Q: What does r2SCAN give for Y₄O₅ (space group No. 164) (remark: the magnetic order is undecided)?
A: The maximum local moment m_max is 0.37 μB, the spontaneous magnetization is 0.03 T, the absolute DOS spin polarization at E_F is 5 % and the energy of the lowest non-ferromagnetic order relative to the ferromagnetic state is 0.0 meV per magnetic atom.

Task: estimate the r2SCAN result for SrMo₂O₆ (space group No. 51).
Answer: E_f -2.32 eV per atom

Task: estimate the r2SCAN result for Na₄Ir₃O₈ (space group No. 213).
Answer: shear modulus μ 46 GPa and Young's modulus (Y) 117 GPa

Q: What does r2SCAN give for Zn₃O₂ (space group No. 36)?
A: The atomic volume is 12.7 Å^3/atom.

Task: estimate the r2SCAN result for Co₂PdSb₂ (space group No. 71).
Answer: computed E_g 0.00 eV

Task: estimate the r2SCAN result for CsCN (space group R3m).
Answer: calculated density 3.47 g/cc and cohesive energy per atom 4.74 eV per atom
In the lab, CsCN (cubic, Pm-3m) shows a density of 3.34 g/cm³ (298 K).

Task: estimate the r2SCAN result for K₂CuSb (space group No. 63) (nonmagnetic calculation).
Answer: calculated density 3.36 g/cc and cohesive energy per atom 2.45 eV per atom

Task: estimate the r2SCAN+rVV10 result for ZnBe₂S₃ (space group No. 136).
Answer: E_f -1.08 eV per atom

Task: estimate the r2SCAN result for Co₃Ni₃P₂S (space group No. 189) (remark: the magnetic order is undecided).
Answer: net magnetization 0.00 μB per atom

Task: estimate the r2SCAN result for La2ScNi2PtC4 (space group P21/c).
Answer: E_f -0.48 eV per atom

Q: What does r2SCAN give for Cu₂TiO₄ (space group No. 1)?
A: The E_f is -1.77 eV per atom.

Q: What does r2SCAN give for Ti₃Nb₂Sb (space group No. 147)?
A: The net magnetization is 0.00 μB per atom.